* K2Mn2O3 (P42/nnm): PBE largest atomic magnetic moment 3.19 Bohr magnetons, net magnetization 0.00 T, ferromagnetic stabilization energy relative to the lowest competing magnetic order -172 meV per magnetic atom
* TiH (Fm-3m): PBEsol, harmonic minimum PBEsol ω_opt at Γ (< 0 if imaginary) 932 cm⁻¹, PBEsol wavenumber of the highest mode at q = 0 with no LO-TO correction 932 cm⁻¹, PBEsol-calculated frequency of the lowest-lying cell-doubling phonon (negative for an unstable mode) 158 cm⁻¹, largest imaginary phonon frequency from PBEsol (shown as negative, 0 if none) -45 cm⁻¹, maximum lattice vibrational frequency at the PBEsol level 962 cm⁻¹
* NaBa3Rh (P63/mmc): r2SCAN+rVV10 formation energy from the elements -0.15 eV per atom
* LaNCl (C2/m): r2SCAN+rVV10 K0 37 GPa
* Cs2Ag2GeS4 (Fddd): HSE06 computed minimum direct energy gap 3.53 eV
* Mg2FeOsO6 (R3): r2SCAN+U formation energy from the elements -2.07 eV per atom
* Li2Yb8O9 (R-3m): r2SCAN average volume per atom 12.8 Å³/atom
* beta-Mn2V2O7, double counting: following, kelvin: 600: PBEsol+DMFT at 600 K magnetic-ion PDOS normalized to the total DOS at the poorer DMFT gap edge (0 when the gap is absent or determined by a wide band) 2 %, DMFT lasting moment m averaged over the Mn sites 4.8 Bohr magnetons
* K2MoO3F (I4mm): r2SCAN formation energy from the elements -2.38 eV per atom
* TmPt3B (P4mm): PBE ρ_calc 16.04 g cm⁻³, decomposition energy ΔEd (compound minus competing phases) -54 meV per atom, total DOS at the Fermi energy 0.17 per eV per atom
* CsFeF4 (P4/mbm): r2SCAN+rVV10 ρ_calc 4.55 g cm⁻³, decomposition energy ΔEd (compound minus competing phases) -14 meV per atom, energy of cohesion 4.41 eV per atom
* Rb3Yb2H7 (I4/mmm): PBE average volume per atom 20.2 Å³/atom